{"formula": "N vacancy close to the GaN(1-100)/Si3N4 interface", "case": "6.3 Å into the GaN from interface 2, site bonded to 4 Ga", "xc": "HSE06", "remark": "one site in one model; shallow levels aren't counted", "q(EF = E_VBM), GaN [e]": 1, "charge state with the lowest formation energy for EF at the CBM of GaN [e]": -1}